{"compound": "an extra O atom in amorphous MoN", "system": "mean over cells", "method": "r2SCAN meta-GGA", "remark": "not checked against measurements; an unconverged hop may be higher; leaves out a cell with no converged saddle; a learned potential made the glass", "zero-point correction to the activation energy of permeation (from triplet O2 gas) [eV]": 0.02}